First-principles data

- Na₃Cu₂FeO₆ (No. 12): r2SCAN+U heat of formation -1.33 eV per atom
- CoAl₅ (No. 140): r²SCAN average energy of a set of vacancies 1.25 eV
- TlInS₂-III (No. 194): the study of doping limits (r2SCAN+rVV10, against HSE06's band edges) EC − EF at the n-type doping limit -0.52 eV, p-type doping limit above the VBM -0.35 eV
- Ga₂SiTe (No. 122): DD-r2SCANH with spin-orbit coupling lowest direct band-to-band transition energy minus band gap in DD-r2SCANH 0.14 eV
- LiAlTe2 (I-42d), (101) surface: r²SCAN surface formation energy 0.40 J/m2
- monoclinic GeAs (No. 12): r2SCAN+rVV10 rigidity modulus 25 GPa, elastic modulus (E) 60 GPa
- Ta₄GaB (No. 124): r²SCAN heat of formation -0.49 eV per atom
- CaPd₄Sb₂ (No. 136): r²SCAN atomic volume 19.5 Å³ per atom